Calculated properties

outward diffusion of C at the Mo(100) surface (1.3 C atoms/nm², from its most stable site up to 2.15 Å deep to that on the surface) was studied in BEEF-vdW on rescaled rev-vdW-DF2 geometries (remark: the same calculation in rev-vdW-DF2 missed its lab check), where its overall barrier (without zero-point energy) equals 2.12 eV.
Within optB88-vdW//rev-vdW-DF2, cyclo[CH$_2$CH$_2$CHCHCH]* decomposition to adsorbed cyclopentadiene and adsorbed atomic hydrogen on Si-terminated Mo$_5$Si$_3$(110) (remark: the same calculation in rev-vdW-DF2 missed its lab check) is found to have an activation barrier from the adsorbed reactant of 0.61 eV.
The band of the symmetric Si-C stretch of CH3 bonded to Si (mixed with the symmetric Si-O stretch of O bonded to two Si; one mode per cell) at the reacting site before the step O-SiMe3* + ZrCl4 → O-ZrCl3* + SiMe3Cl (earlier: SiMe3(NMe2) binds at O-H and loses NMe2 as HNMe2) on α-cristobalite SiO2(101) with 4.9 single silanols per nm² (1.6 nm² cell) was studied in r2SCAN+rVV10 (remark: less sure, as it couples to atoms that were held), where its share of the named motion in the band equals 72 %.
Fe on La's site in hexagonal La2O3 (P-3m1) (charge 0, spin 5/2, about C3v symmetry, nucleus: O with 1 Fe at 1.90 Å and 3 La at 2.51 to 2.59 Å, 1.9 Å from the atom with the most spin, mean of 3 alike) was studied in DFT-HSE06, where its principal ¹⁷O hyperfine value (smallest in size) equals -8.38 MHz, its principal ¹⁷O hyperfine value (middle in size) equals -8.39 MHz, its principal ¹⁷O hyperfine value (largest in size) equals -12.1 MHz and its core-polarization part of the isotropic ¹⁷O hyperfine coupling equals 5.12 MHz.
Within r2SCAN+rVV10, the reaction Ge-S + H2 → Ge-H + H-S of one molecule with one Ge-S bond in GeS$_2$ in non-crystalline form (site selected for a low-lying product state, Ge–S distance 2.14 Å, first shell of 3 S for the attacked Ge and 2 Ge for the leaving S, Ge–S–Ge = 104°) (remark: not checked against measurements; a learned potential made the glass) is found to have an energy of the molecule beside the bond before it reacts (relative to the free gas and the empty glass) of -0.09 eV.
Within r2SCAN ΔSCF on r2SCAN+rVV10 geometries, a B atom (in B2H6; bonded to 3 H, and to N of the surface) of reacted B2H6 (rearranged) on bare, unpassivated (10$\bar{1}$0) AlN (surface concentration Γ = 1.08 nm⁻²) (remark: its lab check passed, but had no case like this; other products may be lower) is found to have a core-level B 1s binding energy (from the vacuum level of the adsorbate-free surface, calibrated to one measured line) of 194.89 eV.
An aluminum-for-zirconium substitution adjacent to a nitrogen-for-oxygen substitution (Al$_{Zr}$–N$_{O}$) in m-zirconium dioxide (charge +1, spin 1/2, on the O site with 3 Zr at a mean 2.09 Å, about C1 symmetry, nucleus: Zr with 6 O at 2.03 to 2.30 Å and 1 N at 2.24 Å, 2.24 Å from the atom with the most spin) was studied in DD-PBE0 on HSE06 geometries (remark: this charge is never the stable one), where its quadrupole coupling eQVzz/h of ⁹¹Zr equals -50.5 MHz and its net spin on the atom (in its Voronoi cell) equals -0.011 electrons.
an isolated slab with 6 metal-atom layers built from bulk ferroelectric Pca21 ZrO$_2$ in the (100) orientation (c-polar, 1×2 surface cell (51 Å²), clean faces, 2 Gd_Zr + 1 V_O, in the middle of the film) was studied in r2SCAN+rVV10 (remark: not checked against measurements; the doped film is only metastable), where its mean change on doping in the bond vectors of cation layer 1 (counted from the surface, mean of both faces) equals 0.18 Å, its mean change on doping in the bond vectors of cation layer 2 (counted from the surface, mean of both faces) equals 0.23 Å and its mean change on doping in the bond vectors of cation layer 3 (counted from the surface, mean of both faces) equals 0.25 Å.
an O vacancy near the interface of orthorhombic HfO2(100) on amorphous SiO2 (0.7 Å into the orthorhombic HfO2 from interface 1, at a site bonded to 2 Hf, Fermi level at the VBM of orthorhombic HfO2, against O2 molecules) was studied in DFT-r2SCAN (remark: one site in one model; a lower state of another sort isn't counted; not checked against measurements), where its formation energy (charge +2) equals -0.91 eV.
Within harmonic transition-state theory on optB88-vdW//rev-vdW-DF2, the reaction Ni(CH3CH(CH2)CH3)Cl* → NiCl* + CH3CH(CH2)CH3* on Al-terminated Ni2Al3(10-11) (remark: the same calculation in rev-vdW-DF2 missed its lab check on barriers) is found to have a log10 of the forward rate constant in s⁻¹ (200 °C) of 10.4, a log10 of the forward rate constant in s⁻¹ (300 °C) of 10.8, a log10 of the forward rate constant in s⁻¹ (400 °C) of 11.1 and a log10 of the backward rate constant in s⁻¹ (300 °C, per site at unit coverages) of 7.8.
Within r2SCAN-D4/SMD//B3LYP-D4, aqueous Si–Si bond cleavage in Si(SiH$_3$)$_3$-SiH$_3$ (a cluster model of silicon) by H2O with the assistance of H$_3$PO$_4$ (3 additional explicit H₂O, etchant at 1 mol L⁻¹, associative reaction path) (remark: this method missed its lab check; in ωB97M-V/SMD it lies below a neighboring minimum, so is no barrier from that side) is found to have a Gibbs energy of the first transition state relative to the separated reactants (Si-O forms and 2 H transfers, 25 °C) of 140.5 kJ/mol and a Gibbs energy of the third transition state relative to the separated reactants (2 H transfers, 25 °C) of 146.6 kJ/mol.
Within ωB97M-V//ωB97X-D3(BJ), gaseous W(CO)4(py)⁻ (anion of: tetracarbonyl(pyridine)tungsten) is found to have a ground-state spin multiplicity of 2.
Within transition-state theory on PBEsol with r2SCAN+rVV10's prefactor, an isolated Ti adatom on Cu(110) under 1.5% biaxial compressive strain (remark: not checked against measurements; the prefactor is assumed, and may be tenfold off) is found to have a rate per path of exchange with a surface atom (25 °C) of 1.5e+10 s⁻¹ and a rate per path of exchange with a surface atom (100 °C) of 4.2e+10 s⁻¹.
Within HSE06 ΔSCF, a Si atom (bonded to 4 O at 1.57 to 1.79 Å; 2.8 Å from the defect's centre; 5.0 Å into the amorphous SiO2 from the interface at the C face (000-1) of 4H-SiC) at an O vacancy (charge +2; 2.3 Å into the amorphous SiO2 from the interface at the C face (000-1) of 4H-SiC) in a stack of nitrided SiO2 on the polar faces of 4H-SiC (remark: atoms' shifts narrowly missed their lab check; one small model of the interface; the frozen core made Si's shifts 12% too large in test molecules; not converged with the cell's size) is found to have a core-level Si 2p binding-energy shift (relative to the same atom without the defect) of 2.04 eV.
Within ωB97X-D3(BJ), the transition state of the gas-phase ligand exchange HfCl4 + BBr3 → HfBrCl3 + BBr2Cl (singlet path, step 2 of 2) is found to have a B-Cl distance (bond that the reaction forms) of 1.79 Å and a B-Cl Mayer bond order (bond that the reaction forms) of 1.27.
An O atom (bonded to 2 In and 2 Ga; 3.33 Å from the defect) at an O vacancy with one H 6.0 Å away (charge -1; as H on metal; the missing O was bonded to 1 In and 2 Ga; the metals nearest to the vacant site are In at 2.0 Å, Zn at 2.3 Å, Ga at 2.5 Å, Ga at 3.0 Å and In at 3.1 Å) in In-Ga-Zn oxide (amorphous, 2:3:1 metal atomic ratio) was studied in DFT-r2SCAN (remark: such values missed their lab check; a learned potential made the glass; it may ionize in a larger cell; metals trap two of the electrons, and in HSE06 such forms are almost never as stable as charge +1; the sign means little, as η is near 1), where its quadrupole coupling C_Q of ¹⁷O equals -3.26 MHz and its field-gradient asymmetry η equals 0.92.
Within G0W0@ωB97X-D3(BJ)//ωB97X-D3(BJ), gaseous IrF2Cl (name: chlorodifluoroiridium) (remark: not checked against measurements) is found to have a binding energy of occupied level 19 (counted from the highest, with levels of like energy grouped) of 17.4 eV, a binding energy of occupied level 20 (counted from the highest, with levels of like energy grouped) of 18.0 eV, a binding energy of occupied level 21 (counted from the highest, with levels of like energy grouped) of 18.4 eV, a binding energy of occupied level 22 (counted from the highest, with levels of like energy grouped) of 25.6 eV, a binding energy of occupied level 23 (counted from the highest, with levels of like energy grouped) of 36.6 eV and a binding energy of occupied level 24 (counted from the highest, with levels of like energy grouped) of 37.3 eV.
the reaction SiHCl$_3$* → SiCl$_3$* + H* on Ni-terminated δ-Ni$_2$Si(100) (axes b < a < c) precovered with 13.4 Si per nm² (surface cell area 1.05 nm²) was studied in RPBE//rev-vdW-DF2 (remark: the surface itself rearranges; the reactant is unbound in this method, so this means little), where its activation barrier from the adsorbed reactant equals 0.57 eV.
Within TASK on r2SCAN geometries, c-SrTiO$_3$:Ta (Pm-3m) with Ta_Ti on 12.5% of Ti sites, 2.1×10²¹ cm⁻³ (periodic neutral impurities, r2SCAN lattice of the undoped host, spin-orbit coupling neglected) (remark: not checked against measurements; forms that distort the whole host were lower) is found to have a Fermi level above the conduction band edge (undoped host with as many electrons in rigid bands) of 0.203 eV and a density of states at the Fermi level (undoped host with as many electrons in rigid bands) of 1.7e+22 per eV per cm³.
A Ga atom (neighbours O at 1.82, 1.93 and 1.94 Å; H at 1.54 Å; nearest metal Zn at 3.09 Å; 1.54 Å from the defect) at an O vacancy holding one H (charge +1; as H on metal; the missing O was bonded to 2 Ga and 1 Zn; nearest metals Ga at 1.8 Å, Ga at 2.7 Å, Zn at 3.0 Å, Zn at 3.5 Å and Ga at 3.6 Å) in amorphous Ga-Zn oxide (Ga:Zn = 1:1) was studied in LAK on r2SCAN geometries (remark: such values missed their lab check; a learned potential made the glass), where its quadrupole coupling C_Q of ⁷¹Ga equals -30.5 MHz and its field-gradient asymmetry η equals 0.30.
Within r2SCAN+rVV10//rev-vdW-DF2, Ru(Me-amd)2(CO)2 adsorbed on Ru(10-15) precovered with 11.8 H per nm² (1.69 nm² cell, Me-amd: N,N'-dimethylacetamidinate) (remark: the same calculation in rev-vdW-DF2 missed its lab check on clean surfaces; an adsorbed state may be short-lived) is found to have an adsorption energy (negative if bound) of -5.07 eV and a change in adsorption energy from the clean surface (positive if weaker) of 1.37 eV.
Within rev-vdW-DF2, the elementary step CHCCCHCO* + * → CHCCCH* + CO* on Ir(100) is found to have a C-C distance in the transition state (breaking bond) of 1.69 Å, a magnitude of the transition state's imaginary frequency (rigid slab) of 316 cm-1, a net Bader charge on the adsorbate in the transition state of -0.62 e and a zero-point correction to the forward barrier of -0.06 eV.
the reaction Rh(MeCp)(chd)* → Rh(MeCp)* + chd* on Rh(211) precovered with 7.9 NH per nm² (1.78 nm² cell, chd: 1,3-cyclohexadiene) was studied in rev-vdW-DF2 (remark: this method missed its lab check on clean surfaces' barriers; DFT didn't follow the whole path), where its activation barrier from the adsorbed reactant equals 1.73 eV and its energy of the transition state relative to the gas-phase reactant equals 0.72 eV.
Within DFT-HSE06, a missing nitrogen atom with 2 added hydrogen atoms near the GaN(0001)/Al$_2$SiO$_5$ interface (1.5 Å inside GaN from interface 1, Al$_2$SiO$_5$/GaN on the (0001) Ga face) (remark: one site in one model; the defect moves or rebonds away from this site; includes a wider rearrangement of the stack; not checked against measurements) is found to have a passivation reaction energy (negative if exothermic) exchanging atoms with H2 molecules (Fermi level at mid-gap of GaN) of 1.19 eV.